[scalar-relativistic LDA] pair of neutral Hf and Os atoms in vacuum, lowest state found, head-on (180° c.m. scattering), c.m. energies (remark: not checked against measurements; lacks spin-orbit coupling, which matters here): distance of closest approach r0 at E = 1 eV = 1.624 Å, distance of closest approach r0 at E = 3 eV = 1.592 Å, distance of closest approach r0 at E = 10 eV = 1.512 Å, distance of closest approach r0 at E = 30 eV = 1.379 Å, distance of closest approach r0 at E = 100 eV = 1.178 Å
[scalar-relativistic ωB97M-V] pair of neutral Cu and Y atoms in vacuum, lowest state found, head-on (180° c.m. scattering), c.m. energies (remark: not checked against measurements): distance of closest approach r0 at E = 1000 eV = 0.602 Å, distance of closest approach r0 at E = 3000 eV = 0.420 Å
[scalar-relativistic MP2] pair of neutral H and Hf atoms in vacuum, lowest state found, head-on (180° c.m. scattering), c.m. energies (remark: not checked against measurements; lacks spin-orbit coupling, which matters here): distance of closest approach r0 at E = 1 eV = 1.242 Å, distance of closest approach r0 at E = 3 eV = 1.148 Å, distance of closest approach r0 at E = 10 eV = 0.968 Å, distance of closest approach r0 at E = 30 eV = 0.760 Å, distance of closest approach r0 at E = 100 eV = 0.538 Å
[scalar-relativistic MP2] pair of neutral Cl and As atoms in vacuum, lowest state found, head-on (180° c.m. scattering), c.m. energies (remark: not checked against measurements): distance of closest approach r0 at E = 1000 eV = 0.517 Å